| compound | symmetry | case | functional | energy relative to the unstrained structure [meV atom⁻¹] | σ (uniaxial, tension positive) [GPa] |
|---|---|---|---|---|---|
| BeZnS2 | P3m1 | -3% uniaxial strain along [1-100] | MACE-MPA-0 (machine-learned potential) | 5.080 | -3.123 |